Simulation summary

Formula	Space group	Case	Functional	Remark	a_iso(¹¹⁹Sn) [MHz]	¹¹⁹Sn dipolar hyperfine coupling T (A∥ = a_iso + 2T) [MHz]
rutile SnO2	P42/mnm	Ga on Sn's site next to Nb on Sn's site, charge +1, spin 1/2, about Cs symmetry, nucleus: Sn with 6 O at 2.05 to 2.09 Å, 4.72 Å from the atom with the most spin, mean of 2 alike	PBEsol on HSE06 geometries	the isotropic part lacks core polarization	34.2	-0.35